First-principles data

DFT-PBEsol run on orthorhombic MgSrGe (Pnma, No. 62), (100) slab, 7.8 Å film finished: electron work function = 3.4 eV
DFT-r2SCAN run on tetragonal Zn2Rh4HfMg (P4/mmm, No. 123), neutral Hf-on-Rh antisite defect (HfRh), 32-atom cell finished: density of states within about 0.4 eV of the Fermi energy = 0.317 states/eV per atom
DFT-r2SCAN run on BaSr4Ca8 (C2/m), (001) surface, 16.4 Å film finished: density of states within about 0.2 eV of the Fermi energy = 1.217 states/eV per atom
DFT-PBEsol run on K4ZnSb2 (R-3m), (11-20) surface, 14.8 Å film finished: electron affinity = 2.5 eV
v2-sregTM run on monoclinic Sn3InAg (C2/m, No. 12), (001) slab, 5.8 Å film (remark: doubtful) finished: density of states within about 0.2 eV of the Fermi energy = 0.407 states/eV per atom
r²SCAN+rVV10 run on trigonal NiFe2Mn (P3m1, No. 156), (11-20) slab, 6.1 Å film (remark: doubtful: the cells may differ in a second way, such as a distortion that only some of them made, so their differences needn't come from the stated change) finished: surface formation energy = 2.1 J m⁻²
r²SCAN+rVV10 run on monoclinic aluminium niobate, Au substitutional on Nb (AuNb), 1 in 6 (remark: doubtful) finished: calculated largest gap near EF = 1.517 eV
DFT-PBEsol run on Ca2BN2F (Pnma), (001) surface, 14.9 Å film finished: surface formation energy = 0.8 J m⁻²